Simulation summary

At the binary-encounter-Bethe (BEB) theory on G0W0 levels//ωB97X-D3(BJ) level, gaseous CF3COMe (name: 1,1,1-trifluoroacetone) (remark: not checked against measurements) shows an electron energy at the peak of the ionization cross section of 104 eV.
At the r2SCAN ΔSCF on r2SCAN+rVV10 geometries level, a surface O atom (bonded to 5 La; 3.2 Å below the adsorbate-free surface's top heavy atom) beside the adsorbed product of the step O-H* + O-Hf(C5H5)(NMe2)2* → (O)2Hf(C5H5)(NMe2)* + HNMe2 (earlier: HfCp(NMe2)3 binds at O-H and loses NMe2 as HNMe2) on hydroxylated hexagonal La2O3(0001), with 10.0 OH per nm² (coverage 0.83 per nm²) (remark: its lab check passed, but had no case like this; one of several forms of this termination; the surface is metastable, as it has a lower form; the product may have lower forms; a little less sure, as it converged slowly) shows a core-level O 1s binding energy (from the vacuum level of the adsorbate-free surface, calibrated to one measured line) of 531.72 eV.
According to r2SCAN ΔSCF on r2SCAN+rVV10 geometries, an O atom (in a molecule with no bond to the surface; bonded to H and O; donating an H bond to O; one of 2 alike) of intact adsorbed H2O2 on TMS-functionalized α-cristobalite SiO2(101) with 2.4 O-TMS and 2.4 OH per nm² (adsorbate coverage of 0.61 per nm²) (remark: not checked against measurements; one of several forms of this termination; at best metastable, as a reacted form is lower) has an initial-state part of the O 1s shift (relative to O bonded to H and O in gaseous H2O2) of -0.76 eV.
According to r2SCAN+rVV10, the removal of one surface atom as SiI4(g) on Si(100)-p(2×2) + 13.5 I/nm², adsorbed on the bare buckled-dimer surface (surface area of 1.18 nm² per cell) (remark: not checked against measurements; a rebuilt layer, which a real surface needn't reach; an upper bound) has a removal energy (at the easiest site found, with any ligands taken from the surface) of -0.02 eV.
According to r2SCAN, Ta-site Cu at the (11-22) twin boundary in TaN (WC structure type) (1 solute atom per 0.84 nm²) (remark: not checked against measurements; the solute relaxes over 1 Å off that site) has a segregation energy from a substitutional site in bulk TaN (negative if bound) (most stable site) of -2.21 eV.
According to r2SCAN ΔSCF, a hydroxyl's O at interstitial H (charge -1; with two electrons trapped on metals) in indium gallium oxide (amorphous, 2 In per 1 Ga) (remark: a learned potential made the glass; without the cell's charged background, about 0.2 eV higher per unit of positive charge; most sites may ionize in a larger cell; some sites aren't minima in HSE06; some sites include a lasting rearrangement of the glass; most sites are probably less stable than at charge +1) has a core-level O 1s binding-energy shift (relative to its element's mean in the defect-free film, mean over 33 sites) of 1.11 eV, a core-level O 1s binding-energy shift (relative to its element's mean in the defect-free film, lowest of 33 sites) of 0.23 eV, a core-level O 1s binding-energy shift (relative to its element's mean in the defect-free film, highest of 33 sites) of 2.07 eV, a core-level O 1s binding-energy shift (relative to its element's mean in the defect-free film, mean over the 5 sites where it's bonded to 2 In) of 0.80 eV, a core-level O 1s binding-energy shift (relative to its element's mean in the defect-free film, mean over the 10 sites where it's bonded to 2 In and 1 Ga) of 1.38 eV and a core-level O 1s binding-energy shift (relative to its element's mean in the defect-free film, mean over the 14 sites where it's bonded to 3 In) of 0.99 eV.
According to DD-PBE0 on HSE06 geometries, a substitutional copper impurity at the hafnium site in hafnon (HfSiO4) (charge 0, spin 3/2, about Cs symmetry, nucleus: Hf with 8 O at 2.08 to 2.27 Å, 3.85 Å from the atom with the most spin) (remark: hardly checked against measurements for such a metal; a lower, rearranged state exists; the ground state is unsure; the isotropic part lacks core polarization) has an isotropic ¹⁷⁷Hf hyperfine coupling a of -5.80 MHz and an axial ¹⁷⁷Hf hyperfine coupling b (A∥ = a + 2b) of -0.16 MHz.
At the TASK on r2SCAN geometries level, 4H-SiC (P63mc) doped with selenium to 1.3×10²¹ cm⁻³ (2.78% of the silicon sites) (r2SCAN cell dimensions of the dopant-free crystal, periodic neutral dopants, k site 4-fold coordinated by C, local point group 3m, spin-orbit effects excluded) (remark: not checked against measurements; another form is close in energy, and other methods may prefer it) shows a shift of the valence band edge on doping (aligned at the host's cores) of -0.049 eV, a spectral weight kept by the valence band edge of 98 %, a share of the valence band edge on Se of 0.5 %, a shift of the conduction band edge on doping (aligned at the host's cores) of -0.122 eV, a spectral weight kept by the conduction band edge of 86 % and a share of the conduction band edge on Se of 16 %.
At the r2SCAN+rVV10 level, a WGe2N4 homobilayer, layers parallel, sliding from AbBcBbA BcCaCcB into AbBcBbA CaAbAaC stacking (stacking order: bottom → top, anions: uppercase) shows a lattice constant (fixed at the lone layer's) of 2.997 Å.
According to ωB97X-D3(BJ), the gas-phase oxidative addition Pt(CH3)2(cod) + SiH2Cl2 → Pt(SiH2Cl)(CH3)2(cod)Cl (cod: 1,5-cyclooctadiene) has a Si-Cl distance (broken bond, in the product) of 3.08 Å, a Si-Cl Mayer bond order (broken bond, in the product) of 0.07, a Pt-Si distance (new bond in the product) of 2.27 Å, a Pt-Si Mayer bond order (new bond in the product) of 0.88, a Pt-Cl distance (new bond in the product) of 2.42 Å and a Pt-Cl Mayer bond order (new bond in the product) of 0.72.
According to RPBE on r2SCAN geometries, a substitutional beryllium impurity at the carbon site in WC in No. 187 (rich limits from the elemental reference phases or the onset of spontaneous vacancy formation, neglecting secondary compound phases) (remark: not checked against measurements) has a solution energy (W-rich, Be from bulk Be) of 3.10 eV and a solution energy (C-rich, Be from bulk Be) of 3.50 eV.
According to LDA on r2SCAN+rVV10 geometries, a free-standing (110)-cut membrane of rutile-structured GeO2 (P42/mnm) comprising 4 cationic layers (2×1 surface unit cell, area 36 Å², HF adsorbed on both sides, 4 on each) (remark: not checked against measurements) has a surface energy (mean of both faces, relative to the crystal and free HF at 0 K) of -1.23 J/m², an energy relative to the bulk rutile (P42/mnm) phase and free HF at 0 K of -343.0 meV per cation and an energy change from the bare film (per HF taken up, negative if favorable) of -1.399 eV.
According to HSE06, a V_O–F pair near the Al2O3/GaN(0001) heterointerface (interface 2, GaN (000-1) (N face)/amorphous Al2O3, d = 1.1 Å into the Al2O3) (remark: one site in one model; not checked against measurements) has a binding energy (positive if bound) relative to a free F atom (charge +1 before and after) of 6.89 eV.
At the LDA on r2SCAN+rVV10 geometries level, an isolated slab with 6 metal-atom layers built from bulk ferroelectric Pca21 Hf0.5Zr0.5O2 in the (111) orientation (polar axis c, Hf and Zr in alternate planes, with 1 × (OH⁻ added on the positive face and H⁺ added on the negative face), doped with 1 Ti for Hf per 45 Å² cell, dopants in the outermost cation layer at the polarization's positive face) (remark: the same calculation in r2SCAN+rVV10 missed its lab check) shows a segregation energy from the film's middle (negative if favorable) of -0.376 eV per Ti.
At the HSE06 ΔSCF on r2SCAN+rVV10 geometries level, a Br atom (bonded to Si of the surface) of reacted HBr (split into Br (on Si) and H (on N)) on beta-Si3N4 (10-10) (clean surface) (adsorbate coverage of 0.76 per nm²) (remark: not checked against measurements; other products may be lower) shows a core-level Br 3d5/2 binding-energy shift (relative to Br bonded to H in gaseous HBr) of -1.82 eV.
At the r2SCAN on HSE06 geometries level, the arsenic-iron pair (As_N–Fe_Ga) in GaN (charge +2, spin 5/2, about Cs symmetry, nucleus: As with 1 Fe at 2.32 Å and 3 Ga at 2.35 to 2.42 Å, part of the defect, 2.32 Å from the atom with the most spin) (remark: a state with opposed spins is lower; not HSE06's ground state; not a gapped ground state in this method) shows a quadrupole coupling eQVzz/h of ⁷⁵As of -180 MHz and a net spin on the atom (in its Voronoi cell) of 0.144 electrons.
According to RPBE//rev-vdW-DF2, the reaction Ir(CH2CH)(C2H4)(acac)* → Ir(C2H4)(acac)* + CH2CH* on Ir(100) (acac: acetylacetonate) (remark: this method puts whole depositions too far uphill) has a reaction energy (each species adsorbed separately) of -0.39 eV.
At the r2SCAN level, Os solute atom at an Hf lattice site near the I2 SF on (0001) of Hf in No. 194 shows a distance from Os to its nearest atom (on the site nearest the fault plane) of 2.623 Å, a distance from Os to its nearest atom (far from the fault) of 2.659 Å and a relaxation volume (far from the fault) of -8.1 Å³.
At the TASK on r2SCAN geometries level, Br_S-doped cubic ZnS (F-43m) at 3.12% S-site occupancy (8.0×10^20 cm^-3) (periodic dopants in charge state q = 0, undoped lattice parameters from r2SCAN, w/o SOC) (remark: the same calculation in HSE06 missed its lab check; the sampled k-points may miss some valleys) shows an optical effective mass of the electrons of 0.485 m_e and a unscreened plasma energy of 1.51 eV.
At the r2SCAN+rVV10 level, Ca-Ta co-doped m-ZrO2 (P21/c), 6.25 cat% Ca and 12.5 cat% Ta (stress-free, Zr26Ta4Ca2O64 SQS supercell, one configuration) shows a mean Bader charge of Ta of 3.02 e, a mean Bader charge of Zr of 2.68 e, a mean Bader charge of Ca of 1.58 e and a mean Bader charge of O of -1.33 e.
At the HSE06 on r2SCAN geometries level, an O atom (bonded to 4 Zn; 3.20 Å from the defect) at interstitial H (charge -1; as H on metal; nearest metals Zn at 1.6 Å, Zn at 1.7 Å, Zn at 2.8 Å, Zn at 3.1 Å and Zn at 3.2 Å) in amorphous In-Zn oxide (In:Zn = 1:3) (remark: such values missed their lab check; a learned potential made the glass; usually not the lowest form at this charge; includes a lasting rearrangement of the glass; the sign means little, as η is near 1) shows a quadrupole coupling C_Q of ¹⁷O of -3.11 MHz.
At the PBE0-D3(BJ)/SMD//B3LYP-D4 level, the conversion of H3PO4 and Al(OH)2(AsH2)(H2O) to P(O)(OH)2(OAl(OH)2(H2O)) and AsH3 in aqueous medium (pure water as a continuum only, non-dissociated solutes at 1 mol/L) (remark: checked against only a few measurements) shows a Gibbs energy of reaction at 25 °C of -113.9 kJ/mol.
According to r2SCAN molecular dynamics, one impact of a neutral 25 eV F atom on single-layer MoS2 (impinging along the normal 0.1 Å from the topmost Mo atom, passing 1.77 Å and 1.80 Å from top-layer S atoms, 0 K substrate, depth positive below the host's top atom, negative above) (remark: one trajectory, not a mean) has a kinetic energy of the slab (at 0.6 fs) of 0.00 eV, a kinetic energy of the slab (at 4.5 fs) of 0.00 eV, a kinetic energy of the slab (at 8.4 fs) of 0.00 eV, a kinetic energy of the slab (at 12.4 fs) of 0.02 eV, a kinetic energy of the slab (at 16.6 fs) of 0.36 eV and a kinetic energy of the slab (at 22.2 fs) of 4.29 eV.
According to r2SCAN, an O atom (bonded to 2 In and 1 Ga; 3.47 Å from the defect) at interstitial H (charge -1; as a hydroxyl; nearest metals Ga at 2.3 Å, In at 2.6 Å, In at 2.7 Å, Ga at 2.7 Å and Ga at 2.7 Å) in indium gallium oxide (amorphous, 1 In per 1 Ga) (remark: such values missed their lab check; a learned potential made the glass; metals trap two of the electrons, and in HSE06 such forms are almost never as stable as charge +1; includes a lasting rearrangement of the glass) has a quadrupole coupling C_Q of ¹⁷O of 2.89 MHz and a field-gradient asymmetry η of 0.71.
According to r2SCAN ΔSCF on r2SCAN+rVV10 geometries, a Cl atom (in Cl2HSi; bonded to Si; one of 2 alike) of reacted SiHCl3 (split into Cl2HSi (on As) and Cl (on Ga)) on clean GaAs(110) (adsorbate coverage of 0.74 per nm²) (remark: its lab check passed, but had no case like this; other products may be lower) has a core-level Cl 2p3/2 binding energy (from the vacuum level of the adsorbate-free surface, calibrated to one measured line) of 204.90 eV.
According to r2SCAN, a Zn atom (bonded to 4 O; 2.12 Å from the defect) at an O vacancy holding one H (charge +1; as H on metal; the missing O was bonded to 2 In, 1 Ga and 1 Zn; nearest metals Ga at 1.6 Å, Zn at 2.1 Å, In at 2.4 Å, In at 2.5 Å and Ga at 3.2 Å) in amorphous oxide with a metal composition of In:Ga:Zn = 4:1:1 (remark: not checked against measurements; a learned potential made the glass; without the cell's charged background, about 0.2 eV higher per unit of positive charge; with the core hole its sign may differ) has an initial-state Zn 1s binding-energy shift (relative to its element's mean in the defect-free film) of 0.47 eV and an initial-state Zn 1s binding-energy shift (relative to the same atom without the defect) of -0.04 eV.
At the HSE06 level, interstitial H near the HfO2/Si(001) interface (0.1 Å into the amorphous HfO2 from interface 2, the lower (001) face of Si against HfO2, bonded to 1 O at charge +1, bonded to 1 H at charge -1) (remark: one site in one model; its rebonding leaves an atom further out short of a bond; this method missed its lab check) shows an isotropic Si-29 hyperfine coupling of the atom with the most spin (charge state 0) of -290.4 MHz.
At the DD-r2SCAN level, a substitutional lanthanum impurity at the zirconium site in ZrSiO4 in No. 141 (M_tot = 2 μ_B at q = +1, M_tot = 1 μ_B at q = 0) shows a mass-weighted displacement ΔQ between the charge states (+1/0) of 2.28 amu^½ Å and a largest displacement of an atom between the charge states (+1/0) of 0.16 Å.
According to rev-vdW-DF2//r2SCAN+rVV10, the reaction Y* + 3 F* + 3 HI(g) → Y vacancy + YI3(g) + 3 HF(g) at a top Y atom (originally bonded to 3 O and 3 F) on fluorine-terminated bixbyite-type Y2O3(111) with a F surface density of 3.1 nm⁻² (surface area of 1.94 nm² per cell) (remark: r2SCAN+rVV10 missed its lab check on which materials etch) has an overall reaction energy per atom removed of 8.40 eV.
At the HSE06 level, the chlorine-nitrogen pair (Cl_O–N_O) in monoclinic ZrO2 in No. 14 (charge +3, spin 1/2, on the O site with 3 Zr at a mean 2.09 Å and the O site with 3 Zr at a mean 2.09 Å, about C1 symmetry, nucleus: Zr with 6 O at 2.07 to 2.34 Å and 1 N at 2.26 Å, 2.26 Å from the atom with the most spin) shows a quadrupole coupling eQVzz/h of ⁹¹Zr of 30.1 MHz, a field-gradient asymmetry η of 0.76, a net spin on the atom (in its Voronoi cell) of -0.004 electrons, a net s spin on the atom (in its PAW sphere) of -0.002 electrons and a net d spin on the atom (in its PAW sphere) of -0.005 electrons.
According to HSE06, a substitutional chromium impurity at the tantalum site in Aurivillius-phase SrBi2Ta2O9 in No. 36 (remark: a further charge may be stable; this method missed its lab check) has a highest stable charge of 1 e and a lowest stable charge of -2 e.
According to HISS, an N dangling bond backed by three Ga, with the N replaced by S, near the Si3N4/polar GaN interfaces (depth 1.0 Å in the GaN, N-polar (000-1) face against Si3N4, interface 2) (remark: one site in one model; the defect moves or rebonds away from this site; not checked against measurements) has a passivation reaction energy (negative if exothermic) exchanging atoms with orthorhombic S8 and N2 molecules (Fermi level at mid-gap of GaN) of -0.72 eV.